Compound; Space group; Case; Method; Remark; Result; measured
manganese disilicide; I4/mmm; -; PBEsol+DMFT at 600 K with a fixed double counting; -; "magnetic ions' share of the states at the poorer edge of the gap by DMFT, taken as 0 if there is no gap or a wide band sets it 0.00 %; mean lasting moment of the Mn atoms by DMFT 0.87 μB"; -
CaNi4P2; P42/mnm; (201) surface, no spin; r2SCAN meta-GGA; -; surface energy 1.51 J/m2; -
CuHfVO5; P-1; -; r2SCAN meta-GGA; -; "density 5.63 g/cm³; energy above competing phases 28 meV/atom; cohesive energy 6.25 eV/atom"; -
AlWO4; P-1; -; r2SCAN+U; -; density 7.74 g/cm³; AlWO4 (C2/m): density = 7.69 g/cm³ (single crystal)
LiFeSi2O6; C2; -; r2SCAN+U; -; calculated least direct gap 3.42 eV; -
(101) cristobalite-type phosphorus oxynitride surface; I2_12_12_1; -; r2SCAN+rVV10; may be polar; surface energy 2.18 J/m2; -
LiAgGeO2; P4_2/mnm; -; r2SCAN meta-GGA; -; formation energy -1.20 eV/atom; -
ZnBeTe2; P-4m2; -; r2SCAN+rVV10; -; volume 25.2 Å³/atom; -
Mg2ZrAu; Ama2; -; r2SCAN meta-GGA; -; "density 7.02 g/cm³; energy above competing phases 205 meV/atom; cohesive energy 3.34 eV/atom; states at Fermi level 0.65 per eV per atom"; -
Mn2MoO5; I41/amd; -; r2SCAN meta-GGA; -; formation energy -2.00 eV/atom; -
SrFe2SiO5; Cc; -; r2SCAN+U; -; calculated least direct gap 1.45 eV; -
Y4RuCd; F-43m; -; r2SCAN meta-GGA; -; volume 26.3 Å³/atom; -
ZrCoPdIn; F-43m; -; DFT (PBEsol); -; "shear modulus 50 GPa; Young's modulus 134 GPa"; -
Nb3Ag5; P-1; -; r2SCAN meta-GGA; -; formation energy 0.02 eV/atom; -
NaMo(PO4)F; C2/c; -; r2SCAN meta-GGA; -; volume 12.3 Å³/atom; -
MgNi2Pd9Te2; P4mm; -; DFT (PBEsol); -; formation energy -0.24 eV/atom; -